Calculated properties

We ran LDA on the (001) surface of WNi4 (space group I4/m) (7.1 Å film) and found that its near-Fermi-level density of states (DOS, window half-width ≈ 0.2 eV) is 0.951 states/eV per atom.
When a slab cut parallel to the (111) plane of YIn3 (~10 Å thick, outermost In replaced by Mg) is calculated with r2SCAN+rVV10 (remark: doubtful), the near-Fermi-level density of states (DOS, window half-width ≈ 0.2 eV) is 0.740 states/eV per atom.
We ran PBEsol on Ti4CN (100) (space group I-4m2, no. 119) (8.3-Å-thick slab) and found that its near-Fermi-level density of states (DOS, window half-width ≈ 0.2 eV) is 0.564 states/eV per atom.
We ran revPBE on a (001) film of Ag2Al3 (about 10 Å thick (on the ordered crystal's own axes), with Ga for the outermost Al) (remark: doubtful) and found that its near-Fermi-level density of states (DOS, window half-width ≈ 0.2 eV) is 0.441 states/eV per atom.
When bcc strontium (001) (16.3-Å-thick slab) is calculated with PBEsol (remark: doubtful), the near-Fermi-level density of states (DOS, window half-width ≈ 0.2 eV) is 1.414 states/eV per atom.
We ran PBE on MgHg2 (space group I4/mmm, no. 139) and found that its near-Fermi-level density of states (DOS, window half-width ≈ 0.2 eV) is 0.283 states/eV per atom and its mean Fermi speed is 10.23 10⁵ m/s.
We ran PBE on L10 PtZn (110) (space group P4/mmm, no. 123) (8.1-Å-thick slab) (remark: doubtful) and found that its near-Fermi-level density of states (DOS, window half-width ≈ 0.2 eV) is 0.309 states/eV per atom.
When Ir2Pd (100) (space group I4/mmm, no. 139) (4.1-Å-thick slab) is calculated with PBE, the near-Fermi-level density of states (DOS, window half-width ≈ 0.2 eV) is 1.854 states/eV per atom.